Simulation summary

Calculations on KB$_5$O$_6$(OH)$_4$ in Aea2, no. 41 with HSE06 yield a calculated bandgap energy of 6.80 eV.

With r²SCAN, we obtain for Co$_3$InC in Pm$\bar{3}$m, no. 221 a mass density of 9.00 g/cm3, a signed distance to the hull of all other phases (positive above) of 98 meV/atom, a cohesion energy of 4.74 eV atom⁻¹ and a total DOS at the Fermi energy of 0.36 per eV per atom.

With r²SCAN+rVV10, we obtain for TaPO$_2$N$_2$ in P4$_3$22, no. 95 a magnetic moment per atom of 0.00 μB/atom.

With r²SCAN, we obtain for DyZnGa$_2$Ge$_3$ in P1, no. 1 an atomic volume of 22.2 Å³ per atom.

With r²SCAN, we obtain for RbKCu$_2$F$_6$ in P4/m, no. 83 a mass density of 4.43 g/cm3, a signed distance to the hull of all other phases (positive above) of 0 meV/atom and a cohesion energy of 3.85 eV atom⁻¹.

Calculations on CuScTiS4 in Imma with PBE yield an atomic volume of 19.1 Å³ per atom.

With r²SCAN, we obtain for Li$_3$Sc$_5$Pt$_4$Si$_4$ in P$\bar{4}$3m, no. 215 a magnetic moment per atom of 0.12 μB/atom.

Calculations on (C$_4$H$_6$N$_2$)Br$_2$ in C2/m, no. 12 with r²SCAN+D4 yield a ΔH$_f$ of -0.14 eV atom⁻¹.